{"compound": "Cr1 Mn1 Te3 Zn1", "space_group": "P3m1, #156", "method": "r2SCAN+rVV10", "mean atomic volume [A^3/atom]": 25.1}
{"compound": "Ag3 Cu1 S1 Te1", "space_group": "P21, #4", "method": "HSE06+D3", "HSE06 bulk modulus [GPa]": 63, "elastic shear modulus μ at the HSE06 level [GPa]": 15, "HSE06 Young's modulus [GPa]": 41, "average sound speed v_avg [km/s]": 1.55, "lowest shear modulus over all planes and directions [GPa]": 8.2}
{"compound": "Cs1 In2", "space_group": "Pm-3m, #221", "method": "r2SCAN, harmonic", "r2SCAN wavenumber of the lowest Γ-point optical phonon (negative when imaginary) [cm-1]": 18, "ω_max(Γ) (r2SCAN, no LO-TO splitting) [cm-1]": 162, "min. cell-doubling phonon freq. (r2SCAN, imaginary as negative) [cm-1]": -9, "r2SCAN most negative phonon frequency (0 if no imaginary modes) [cm-1]": -9, "maximum phonon wavenumber at the r2SCAN level [cm-1]": 162}
{"compound": "Nd2 O6 Ti1 V1(001)", "space_group": "C2/c, #15", "method": "DFT-r2SCAN", "remark": "perhaps lowered by a distortion", "surface energy γ [J/m2]": 1.45}
{"compound": "O7 Ti2 W1", "space_group": "P1, #1", "method": "r2SCAN+rVV10", "ρ [g cm⁻³]": 5.25, "formation energy with respect to competing phases [meV atom⁻¹]": 43, "cohesive energy (E_coh) [eV per atom]": 6.74, "electronic density of states at the Fermi level N(EF) [per eV per atom]": 0.03}
{"compound": "Ba1 Cu3 P1 Se5", "space_group": "P63/mmc, #194", "method": "DFT-r2SCAN", "max. atomic moment [μB]": 0.19, "volume magnetization μ0M [T]": 0.01, "magnitude of the spin polarization at the Fermi level [%]": 19, "energy gain of the FM state over the most stable alternative spin configuration [meV per magnetic atom]": 10}
{"compound": "Al3 Mn1", "space_group": "P42/mnm, #136", "method": "DFT-r2SCAN", "ΔHf [eV per atom]": -0.13, "measured": "Al3 Mn1 (phase not stated): formation enthalpy -15.3 kcal/mol (298 K)"}
{"compound": "antimony arsenide (SbAs)", "space_group": "C2/m, #12", "method": "r2SCAN with spin-orbit coupling", "signed inversion gap at the r2SCAN level (positive if normal, negative if inverted) [eV]": -0.42}